DFT results

Calculations on Pd replacing Co in B3CoMo3 (Cmcm) (sublattice concentration 1/6) with DFT (PBEsol) yield a lattice parameter along the a axis of 3.154 Å, a lattice constant b of 8.421 Å, a unit-cell edge length c of 10.74 Å, a mean dopant-site bond length (CN = 4) of 2.144 Å and a volumetric strain based on volume per atom of 1.346 %.

Calculations on the (100) surface plane of Al4GaSb5 (Imm2) (d_slab = 8.7 Å) with PBE+D3 yield an ionization energy of 4.8 eV.

With rev-vdW-DF2, we obtain for a two-dimensional structure of 2H-Te2W (4 ML) an ionization energy of 4.8 eV.

Calculations on SnPtTe4 (P2/m) with PBE+D3(BJ) yield a DOS within ~0.4 eV of E_F of 0.402 states/eV per atom.

Calculations on neutral interstitial N in β-N4Si3 (28-site supercell, μ_N at the N-rich limit) with DFT (PBEsol) (remark: doubtful: it includes the strain energy of another functional's geometry) yield a defect formation enthalpy ΔH_f of 4.8 eV.

With DFT (PBE), we obtain for Au2Ge2Te5 (P-3m1) an E_form of 0.0 eV/atom.

Calculations on the (11-20) surface plane of Cd5STe4 (R3m) (d_slab = 4.5 Å) with DFT (PBEsol) yield a surface energy γ of 0.2 J/m^2.

With r2SCAN meta-GGA, we obtain for a two-dimensional structure of S2Ta a work function φ of 6.0 eV.

With DFT-LDA, we obtain for a neutral Ge vacancy in Ge3Si3N8 (R3) (28-atom cell) (remark: doubtful) a largest single-site spin moment (m_max) of 0.269 μ_B.

With SevenNet-l3i5 (machine-learned potential), we obtain for a neutral O vacancy (site 1 of 3) in GeTi3O8 (C2/m) (48-atom cell, from the pure elements) a defect formation enthalpy ΔH_f of 3.9 eV.

With rVV10, we obtain for a sheet of WS2 (P63/mmc) (2 layers) (remark: doubtful) an electron effective mass m* of 0.65 mₑ.

With DFT (PBEsol), we obtain for a neutral Zn-on-Mg antisite in MgZnO2 (R-3m) (28-atom cell, from the pure elements) a defect formation enthalpy ΔH_f of 2.9 eV.

With DFT-LDA, we obtain for a two-dimensional structure of S2Se2SnV (Pm) (2 ML) (remark: doubtful: differences from other cells or methods may come from unequal k-meshes, smearings or other settings) a magnetization M of 0.1 Bohr magnetons per atom.

Calculations on the (100) surface plane of ClCu2N (C2) (d_slab = 7.1 Å) with DFT (PBEsol) yield a DOS within ~0.2 eV of E_F of 0.444 states/eV per atom.

With PET-OMat-S (machine-learned potential), we obtain for HfVN2 (Pmmn) an E_form of -1.4 eV/atom.

Calculations on MoTa2W2 (I4mm) with PET-MAD-S 1.6 (machine-learned potential) yield a volume per atom of 17 Å³/atom.